Calculated properties

Calculations on an O atom (bonded to 3 Ga; 3.13 Å from the defect) at interstitial H (charge -1; as H on metal; nearest metals Ga at 1.6 Å, Ga at 1.9 Å, Ga at 2.6 Å, Ga at 2.9 Å and Ga at 3.0 Å) in a-InGaO (In:Ga = 1:5) with HSE06 on r²SCAN geometries (remark: such values missed their lab check; a learned potential made the glass; usually not the lowest form at this charge) yield a quadrupole coupling C_Q of ¹⁷O of 6.53 MHz. Calculations on an O atom (bonded to 4 In at 2.14 to 2.31 Å) in a-InGaO (In:Ga = 2:1) (defect-free, melt-quenched sample 4) with r²SCAN (remark: such values missed their lab check; a learned potential made the glass) yield a quadrupole coupling C_Q of ¹⁷O of 4.16 MHz and a field-gradient asymmetry η of 0.53. Calculations on an O atom (bonded to 2 In and 1 Zn; 3.40 Å from the defect) at an O vacancy with one H 3.5 Å away (charge -1; as H on metal; the missing O was bonded to 1 In, 1 Ga and 1 Zn; the metals nearest to the vacant site are Zn at 1.7 Å, In at 1.9 Å, In at 2.4 Å, Zn at 3.3 Å and In at 3.4 Å) in amorphous In-Ga-Zn oxide (In:Ga:Zn = 2:1:2) with r²SCAN (remark: such values missed their lab check; a learned potential made the glass; it may ionize in a larger cell; metals trap two of the electrons, and in HSE06 such forms are almost never as stable as charge +1) yield a quadrupole coupling C_Q of ¹⁷O of 5.34 MHz and a field-gradient asymmetry η of 0.37. Calculations on an O atom (bonded to 3 In and 1 Ga; 2.92 Å from the defect) at interstitial H (charge +1; as a hydroxyl; nearest metals Ga at 2.4 Å, Zn at 2.5 Å, Ga at 3.2 Å, Ga at 3.3 Å and In at 3.4 Å) in a-InGaZnO4 model prepared by cooling at 270 K/ps with HSE06 on r²SCAN geometries (remark: such values missed their lab check; a learned potential made the glass) yield a quadrupole coupling C_Q of ¹⁷O of 2.73 MHz.